Simulation summary

HfNi6Si6 in P6/mmm, (10-11) surface, 3.7 Å film by PBEsol => surface energy 1.99 J/m²
ordered Cd0.4Hg0.4Zn0.2Te in I-4m2, #119, (100) facet, film thickness 6.8 Å by SevenNet-l3i5 (machine-learned potential) => surface energy 0.16 J/m²
CaCu2As2 in P4/nmm, #129, (100) facet, film thickness 4.1 Å by SevenNet-0 (machine-learned potential) => surface energy 0.58 J/m²
iridium (Ir) in P63/mmc, #194, (0001) facet, film thickness 11.1 Å by PBEsol => surface energy 2.72 J/m²
Sc4Ni2ZnGa in R-3m, #166, (10-10) facet, film thickness 5.3 Å by PBEsol => surface energy 1.57 J/m²
ordered Tl2S0.5Se0.5 in C2/m, #12, (010) facet, film thickness 6.5 Å by HSE06 (remark: doubtful: it includes the strain energy of another functional's geometry) => surface energy 0.17 J/m²
MgHg2Se3 in Imm2, #44, (010) facet, film thickness 12.9 Å by r2SCAN+D3(BJ) => surface energy 0.32 J/m²
ZrPt5Zn4 in P4/mmm, #123, (110) facet, film thickness 8.2 Å by r2SCAN+SOC (remark: doubtful: it includes the strain energy of another functional's geometry) => surface energy 1.67 J/m²
Sc5HfN6 in C2/m, #12, (010) facet, film thickness 14.2 Å by PBEsol => surface energy 2.86 J/m²
Rh2NiAl in Fm-3m, (110) surface, 4.2 Å film by PET-OMat-S (machine-learned potential) => surface energy 1.90 J/m²
BSi2As in I-42d, (110) surface, 5.4 Å film by PBEsol+D3(BJ) (remark: doubtful: it includes the strain energy of another functional's geometry) => surface energy 2.00 J/m²
CaZnAsH in R-3m, #166, (11-20) facet, film thickness 4.1 Å by HSE06 => surface energy 0.59 J/m²
MgNi2In in P63/mmc, #194, (10-10) facet, film thickness 11.1 Å by HSEsol (remark: doubtful: it includes the strain energy of another functional's geometry) => surface energy 1.82 J/m²
La3Pd6Zn2Al in P-3m1, (10-10) surface, 14.7 Å film by HSE06 (remark: doubtful: it includes the strain energy of another functional's geometry) => surface energy 0.91 J/m²
Pd8AuSn2 in Immm, #71, (001) facet, film thickness 17.9 Å by r2SCAN => surface energy 1.49 J/m²
La2Ir2Ni in Immm, #71, (100) facet, film thickness 4.3 Å by MACE-MPA-0 (machine-learned potential) => surface energy 1.03 J/m²
RhCu5 in R32, #155, (10-10) facet, film thickness 5.1 Å by HSE12 (remark: doubtful: it includes the strain energy of another functional's geometry) => surface energy 1.66 J/m²
Ca3Au2AgIn3 in P-62m, (10-10) surface, 6.8 Å film by WC (remark: doubtful: it includes the strain energy of another functional's geometry) => surface energy 1.11 J/m²
Ni3Sn-type La3Al in P63/mmc, #194, (0001) facet, film thickness 8.1 Å by WC (remark: doubtful: it includes the strain energy of another functional's geometry) => surface energy 1.02 J/m²
copper germanide (Cu3Ge) in Pm-3m, #221, (311) facet, film thickness 5.5 Å by GAM (remark: doubtful: it includes the strain energy of another functional's geometry) => surface energy 1.37 J/m²
PtBi2 in Pnnm, (010) surface, 10.2 Å film by HISS+SOC (remark: doubtful: it includes the strain energy of another functional's geometry) => surface energy 0.64 J/m²
YCuSb2 in P4/nmm, #129, (100) facet, film thickness 10.6 Å by r2SCAN => surface energy 0.81 J/m²
Y5AuTe4 in I4/m, #87, (001) facet, film thickness 6.1 Å by HSEsol (remark: doubtful: it includes the strain energy of another functional's geometry) => surface energy 0.60 J/m²
Ru2Rh2Co3 in R3m, #160, (11-20) facet, film thickness 5.2 Å by PBEsol => surface energy 2.83 J/m²